Computed values

Calculations on RaSr2P2 (space group P-3m1) with HSE06 yield a calculated Eg^dir of 2.14 eV, a bandgap calculated with spin–orbit coupling (SOC) of 2.09 eV and a calculated SOC-corrected minimum direct gap of 2.09 eV.